Q: What does MS2 give for Ti2WHfSi4 in Pmm2, no. 25?
A: The density of states within about 0.2 eV of the Fermi energy is 0.514 states/eV per atom.

Q: What does HSE06 give for InHgZrHf in I4/mmm, no. 139 (under 15 GPa pressure)?
A: The density of states within about 0.2 eV of the Fermi energy is 0.490 states/eV per atom.